DFT results

Compound & Symmetry & Functional & Shortest Pd–neighbor distance in the first coordination shell [Å] & Longest Pd bond length in the first coordination shell [Å] \\
\hline
monoclinic Pd$_2$GeSi & P2$_1$ & DFT (PBEsol) & 2.426 & 3.189 \\
monoclinic Sn$_2$Cu$_2$Ag$_3$Pd & Pm & DFT (PBEsol) & 2.702 & 3.027 \\